r2SCAN gives TaRuIrZn in F-43m a density of states at the Fermi level with spin-orbit coupling of 0.07 per eV per atom and a cohesive energy including spin-orbit coupling of 5.96 eV atom⁻¹.
r2SCAN gives MnNi12Sn3 in P4/mmm a density of states at the Fermi level with spin-orbit coupling of 0.64 per eV per atom.
r2SCAN gives Hf2BiSb in P4mm a density of states at the Fermi level with spin-orbit coupling of 0.59 per eV per atom.
r2SCAN gives tetragonal NiPt$_{3}$Zn$_{4}$ in I4/mmm a density of states at the Fermi level with spin-orbit coupling of 0.23 per eV per atom and a cohesive energy including spin-orbit coupling of 3.75 eV atom⁻¹.